Calculated properties

At the DFT-HSE06 level, Hf2V3Mo2 (C2/m) (remark: doubtful: this method may have relaxed the cell to another structure than the given one) shows a DOS near E_F (about ±0.4 eV) of 0.662 states/eV per atom.

At the DFT-r2SCAN level, ZnCu6Ni (P4/mmm) shows an E_form of -0.03 eV per atom.

According to DFT (LDA), CoIr2Ru3 (P-3m1) has a DOS near E_F (about ±0.2 eV) of 1.115 states/eV per atom, a spin polarization near the Fermi level of -5.39 % and a maximum atom-resolved spin moment of 1.129 μ_B.

At the r²SCAN+rVV10 level, W2SeTe3 (P21/m) shows a lattice constant a of 6.029 Å, a b of 3.483 Å, a cell length c of 14.11 Å, a calculated density of 9.300 g/cm^3, a nearest-neighbor distance averaged over all atoms of 2.633 Å and a β (conventional cell) of 90.77 degrees.